AlCu3 (space group R-3m) by r²SCAN -> lattice parameter a 5.144 angstrom, cell parameter along the c axis 6.325 angstrom, theoretical density 7.481 g/cm^3, mean nearest-neighbor separation 2.572 angstrom, mean interatomic distance between aluminum and its 12 nearest neighbouring atoms 2.575 angstrom
GaAl3As2Sb2 (space group P3m1) by r²SCAN -> lattice parameter a 4.178 angstrom, cell parameter along the c axis 13.80 angstrom, theoretical density 4.330 g/cm^3, mean nearest-neighbor separation 2.522 angstrom
YTi2Ru3 (space group P4/mmm) by r²SCAN -> lattice parameter a 3.142 angstrom, cell parameter along the c axis 9.736 angstrom, theoretical density 8.429 g/cm^3, mean nearest-neighbor separation 2.695 angstrom
Sc2Ni2Si (space group Immm), (001) plane strained biaxially by -2.25% by r²SCAN -> lattice parameter a 3.821 angstrom, cell parameter along the b axis 4.859 angstrom, cell parameter along the c axis 8.038 angstrom, theoretical density 5.238 g/cm^3, mean nearest-neighbor separation 2.468 angstrom, minimum first-shell distance around Ni 2.287 angstrom
TiRh4Zn2Al (space group P4/mmm) by r²SCAN -> lattice parameter a 4.231 angstrom, cell parameter along the c axis 6.034 angstrom, theoretical density 9.488 g/cm^3, mean nearest-neighbor separation 2.591 angstrom
TiGeO4 (space group Cmmm), uniaxial strain ∥ [001]: -1.5% by r²SCAN -> lattice parameter a 6.427 angstrom, cell parameter along the b axis 6.449 angstrom, cell parameter along the c axis 2.859 angstrom, theoretical density 5.171 g/cm^3, mean nearest-neighbor separation 1.904 angstrom, minimum first-shell distance around O 1.884 angstrom
Cd3ZnTe4 (space group I-42m) by HSE -> lattice parameter a 6.459 angstrom, cell parameter along the c axis 12.90 angstrom, theoretical density 5.634 g/cm^3, mean nearest-neighbor separation 2.736 angstrom
Al5P2As2Sb (space group Imm2), pressurized to 2 GPa by r²SCAN -> lattice parameter a 3.996 angstrom, cell parameter along the b axis 3.997 angstrom, cell parameter along the c axis 28.18 angstrom, theoretical density 3.457 g/cm^3, mean nearest-neighbor separation 2.427 angstrom, minimum first-shell distance around P 2.383 angstrom